DFT results

W (110), bare, tetrakis(dimethylamido)hafnium adsorbed on a full inhibitor layer of (dimethylamino)dimethyl(3,3,3-trifluoropropyl)silane (bound by SiMe2(C2H4CF3)(NMe2) → SiC6H13NF3* + CH3*; 1.3 per nm²), less one molecule per cell,, surface cell area 1.48 nm² / r2SCAN+rVV10 / minimum interatomic distance between N of the adsorbed molecule and W of the substrate surface: 2.28 Å / minimum interatomic distance between Hf of the adsorbed molecule and W of the substrate surface: 2.94 Å / precursor Hf height above the top non-hydrogen atom of the undisturbed layer: -2.3 Å / net Bader charge on the adsorbed molecule: -0.36 e